First-principles data

## rutile titanium dioxide in P4$_{2}$/mnm, Ga–vacancy complex (GaTi–VO), charge state +1
r²SCAN results
Bader charge of O (one atom 5.1 Å from the defect's centre): -1.17 e
Bader charge of O (one atom 6.2 Å from the defect's centre): -1.16 e

## gaseous GeCl3(NHMe), name: trichloro(methylamino)germane
binary-encounter-Bethe (BEB) theory on Hartree-Fock orbitals with an ωB97M-V threshold results
remark: this method missed its lab check
peak total electron-impact ionization cross section: 16.4 Å²

## Rh(111) with no preadsorbed species, band of the symmetric Rh-C stretch of CH bonded to two C and Rh (mixed with the skeletal bend at CH bonded to two C and Rh; 2 modes per cell) at the reacting site after the step RuCp2 → Ru(C5H5)* + C5H5*, cell area 1.0 nm²
rev-vdW-DF2 results
remark: the product may have lower forms
mean length of the stretching bonds: 2.185 Å

## silicon nitride, recoiling N atom, β-Si$_{3}$N$_{4}$ structure, on a threefold axis, 3-fold coordinated by Si, 182-atom supercell at 0 K, PKA direction about 3° off a bond axis, pointing toward that neighbour, 3° from the nearest bond direction, 87° from the c axis, impact parameter 0.1 Å with the Si atom 1.7 Å ahead, single trajectory at a PKA energy of 51.4 eV
r²SCAN results
remark: not checked against measurements
potential energy over the perfect crystal's (at the trajectory's highest frame): 41.10 eV

## hydroxyl-terminated monoclinic HfO$_{2}$(-111) with 2.3 terminal and 2.3 bridged OH per nm², band of the scissor of CH2 bonded to C and Ga (2 modes per cell) at the reacting site after the step O-H* + GaEt3 → O-GaEt2* + C2H6, cell area 1.3 nm²
GGA-PBEsol results
remark: not checked against measurements; the product may have lower forms
infrared intensity (per cell, field normal to the surface): 2.7 km/mol

## RhAl in Pm-3m, Sb migration by the vacancy mechanism, starting from Sb on Rh's site and a vacancy of Rh, whose lowest pair has Sb moved to Al's site
r²SCAN results
Bader charge of Sb (at the transition state): -1.00 e
magnetic moment of Sb (at the transition state): 0 μB
relaxation volume (at the transition state): 16.2 Å³
shortest Sb-Al distance (at the transition state): 2.67 Å
shortest Sb-Rh distance (at the transition state): 2.80 Å

## HF(ads) → F(ads) + H(ads) on Ru(0001) with 11.8 F atoms per nm² preadsorbed, surface cell area 1.02 nm²
rev-vdW-DF2 results
remark: this method missed its lab check on clean surfaces' barriers
reverse activation barrier from the separately adsorbed products: 0.61 eV
energy of the transition state relative to the gas-phase reactant: 1.06 eV

## diamond(100)-(2×1) with H on both atoms of every dimer, one each, etch step (*C)2(*CH)CH + I(g) → (*C)2(*CH)C• + HI(g) (I• taking H), 1.01 nm² surface cell
HSE06-D3(BJ)//r2SCAN+rVV10 with a ωB97M-V cluster correction results
remark: not checked against measurements; without the halogen atom's spin-orbit coupling
reaction energy (from the separated reactants to the separated products): 1.47 eV

## AlAs (110) surface, otherwise clean, reaction Ga(CH3)2* → GaCH3* + CH3* (decomposition of an adsorbed fragment; the group's CH3 moves to a surface Al atom that is three or more bonds from its site, and its Ga atom bonds to a surface As atom that is two bonds from its site) at two bonded surface atoms (Al-CH3 and As-Ga(CH3)2), 1.36 nm² surface cell
HSE06-D3(BJ)//r2SCAN+rVV10 results
remark: r2SCAN+rVV10 missed its lab check on barriers
activation barrier: 0.77 eV
reverse barrier: 0.28 eV

## α-AlF3(01-12) at its sixfold site, ligand transfer F* + AlCl(CH3)2 → CH3* + AlFCl(CH3), which hands CH3 to a top Al atom (originally bonded to 6 F; already with 2 CH3 in place of as many F), 1.92 nm² cell
r2SCAN+rVV10 results
remark: not checked against measurements; other bonds change too
reaction energy (from the separated reactants to the separated products): 0.71 eV
reaction energy (from the separated reactants to the adsorbed products, before desorption): -1.69 eV
desorption energy of the gaseous product: 2.40 eV

## first-order saddle point along the gas-phase abstraction path from Pt(CH$_{3}$)$_{2}$(CO)$_{2}$ + NH$_{2}$ to Pt(CH$_{2}$)(CH$_{3}$)(CO)$_{2}$ + NH$_{3}$, via the spin-doublet route
ωB97X-D3(BJ) results
C-H distance (breaking bond): 1.28 Å
C-H Mayer bond order (breaking bond): 0.59
N-H distance (forming bond): 1.32 Å
N-H Mayer bond order (forming bond): 0.47

## InAl7N8 in Cm, Sr on Al's site, an ordered alloy, on the 2a site with 4 N neighbours at a mean 1.91 Å
HSE results
remark: not checked against measurements
zero phonon line (electron capture at charge 0): 3.45 eV
relaxation energy (electron capture at charge 0): 0.73 eV
mean phonon energy (electron capture at charge 0): 67 meV
lower bound on the Huang Rhys factor (electron capture at charge 0): 10.9
classical barrier to nonradiative capture (electron capture at charge 0): 2.55 eV
emission peak if radiative (electron capture at charge 0): 2.72 eV

## gas-phase abstraction Rh(EtCp)(cod) + H → Rh(cyclo[C(CHCH3)CHCHCHCH])(cod) + H2, cod: 1,5-cyclooctadiene
PBE0-D3(BJ)//ωB97X-D3(BJ) results
remark: the same calculation in ωB97M-V missed its lab check on activation energies
activation enthalpy at 298 K (from separated reactants, doublet path): 0.4 kJ/mol

## wurtzite AlN in P63mc, Ge on Al's site next to a vacancy of N, charge -3, spin 1/2, about Cs symmetry, nucleus: N with 3 Al at 1.79 to 1.81 Å, 2.72 Å from the atom with the most spin, mean of 2 alike
HSE results
isotropic ¹⁴N hyperfine coupling a: 23.3 MHz
axial ¹⁴N hyperfine coupling b (A∥ = a + 2b): 4.60 MHz
quadrupole coupling eQVzz/h of ¹⁴N: 0.29 MHz
field-gradient asymmetry η: 0.37
net spin on the atom (in its Voronoi cell): 0.094 electrons
net s spin on the atom (in its PAW sphere): 0.009 electrons

## non-crystalline Al$_{2}$O$_{3}$ layer over a non-crystalline InGaZnO$_{4}$ underlayer, Al atom (bonded to 1 F at 1.76 Å and 4 O at 1.78 to 2.03 Å; bonded to the added F; 0.7 Å into the amorphous Al2O3 from the interface) at an O vacancy with added H and F (charge +2; 0.6 Å into the amorphous InGaZnO4 from the interface) in a stack
r2SCAN ΔSCF on HSE06 geometries results
remark: atoms' shifts narrowly missed their lab check; one small model of the interface; includes a wider rearrangement of the stack; an unsure alignment; the frozen core made Al's shifts 12% off in test molecules
core-level Al 2p binding-energy shift (relative to the same atom without the defect): 1.10 eV

## α-quartz silica, Os-for-Si substitution (OsSi), charge -1, spin 3/2, about C2 symmetry, nucleus: Os with 4 O at 1.93 to 1.94 Å, part of the defect and with the most spin
PBEsol on HSE06 geometries results
net spin on the atom (in its Voronoi cell): 2.117 electrons

## hexagonal lanthanum oxide, Ni-for-La substitution (NiLa), charge 0, spin 3/2, about C3v symmetry, nucleus: La with 7 O at 2.34 to 2.74 Å, 3.34 Å from the atom with the most spin, mean of 3 alike
PBEsol on HSE06 geometries results
net spin on the atom (in its Voronoi cell): 0.000 electrons

## reaction Ni(CH2CHCH2)(Cp)* → Ni(Cp)* + CH2CHCH2* on Al/Ni-terminated NiAl(110) precovered with 5.3 CH3 per nm², surface cell area 0.94 nm²
r2SCAN+rVV10//rev-vdW-DF2 results
remark: the same calculation in rev-vdW-DF2 missed its lab check on clean surfaces' barriers; DFT didn't follow the whole path
activation barrier from the adsorbed reactant: 1.15 eV
energy of the transition state relative to the gas-phase reactant: 0.44 eV

## Si vacancy near the interface of a HfO$_{2}$/SiO$_{2}$ stack on Si(110), 0.8 Å into the Si from interface 1, the upper (110) face of Si against SiO2, at a site bonded to 1 O + 3 Si
HSE results
remark: one site in one model; one charge is only metastable; includes a wider rearrangement of the stack; the carrier is trapped on other atoms nearby; this method missed its lab check
transition level above valence band of Si (-1/-2): 1.48 eV
transition level below conduction band of Si (-1/-2): -0.35 eV
transition level above valence band of amorphous SiO2 (-1/-2): 5.02 eV
transition level below conduction band of amorphous SiO2 (-1/-2): 2.45 eV
transition level above valence band of amorphous HfO2 (-1/-2): 4.34 eV
transition level below conduction band of amorphous HfO2 (-1/-2): 1.22 eV

## amorphous SnO$_{2}$ network, reaction Sn-O + HCl → Sn-Cl + H-O of one molecule with one Sn-O bond, for one 2.22 Å Sn–O linkage taken as typical, its target Sn having 7 bonds to O and its leaving O bridging 3 Sn at 113° and 139° to the linkage, computed before adding the molecule
r2SCAN+rVV10 results
remark: a learned potential made the glass
Bader charge of the attacked Sn: 2.58 e
Bader charge of the leaving O: -1.29 e

## one calcium atom on an unsupported 1H-WSe$_{2}$ monolayer with two neighbouring selenium vacancies on the upper side
r2SCAN+rVV10 results
remark: this method missed its lab check
binding energy (at its deepest site, against the free atom, positive if bound): 3.53 eV
energy relative to the free atom (at the transition state for passing through): 1.57 eV
energy relative to bulk Ca (at its deepest site): -1.30 eV
energy relative to bulk Ca (at the transition state for passing through): 3.80 eV
energy relative to an adatom on the pristine sheet (at its deepest site): -2.56 eV
energy relative to an adatom on the pristine sheet (at the transition state for passing through): 2.54 eV

## rock-salt magnesium oxide, Ti-for-Mg substitution (TiMg), charge +1, spin 1/2, about D4h symmetry, nucleus: Ti with 6 O at 2.01 to 2.09 Å, part of the defect and with the most spin
PBEsol on HSE06 geometries results
net spin on the atom (in its Voronoi cell): 0.853 electrons

## amorphous form of InGaZnO$_{4}$, O atom (bonded to 2 In and 2 Ga; 3.59 Å from the defect) at interstitial H (charge -1; as H on metal; nearest metals Ga at 1.7 Å, Zn at 1.7 Å, Zn at 2.7 Å, Ga at 3.3 Å and Ga at 3.3 Å)
LAK on r2SCAN geometries results
remark: such values missed their lab check; a learned potential made the glass; usually not the lowest form at this charge; includes a lasting rearrangement of the glass
quadrupole coupling C_Q of ¹⁷O: 2.46 MHz

## first-order saddle point along the gas-phase abstraction path from SiH$_{2}$I$_{2}$ + NH$_{2}$ to SiHI$_{2}$ + NH$_{3}$, via the spin-doublet route
ωB97X-D3(BJ) results
Si-H distance (breaking bond): 1.57 Å
Si-H Mayer bond order (breaking bond): 0.75
N-H distance (forming bond): 1.52 Å
N-H Mayer bond order (forming bond): 0.26